Simulation summary

We ran r2SCAN meta-GGA on Gd<sub>3</sub>SiON<sub>3</sub>H<sub>2</sub> [Cmc2<sub>1</sub>] and found that its E<sub>form</sub> is -1.57 eV/atom.
We ran r2SCAN meta-GGA on ZnSiP2 [Pna21] and found that its E<sub>form</sub> is -0.40 eV/atom. As measured, ZnSiP2 (I-42d) has a formation enthalpy of -123.9 kJ/mol.